{"formula": "TlCdCrBr6", "sg": "P312", "xc": "rSCAN", "total magnetic moment per atom [μ_B/atom]": 0.33}
{"formula": "trigonal ZnLiNaTe2", "sg": "P3m1", "xc": "r2SCAN", "average electron effective mass [m_0]": 0.15}
{"formula": "Nb7Sn", "sg": "I4/mmm", "case": "+1.2% biaxial strain in the (110) plane", "xc": "PBEsol", "volume per atom [Å3/atom]": 18.1}
{"formula": "orthorhombic HgCu2SiO4", "sg": "Pmn21", "case": "-1.5% uniaxial strain along [010]", "xc": "MACE-MPA-0 (machine-learned potential)", "strain energy [meV per atom]": 0.460, "axial stress under uniaxial loading (tensile positive) [GPa]": -0.804}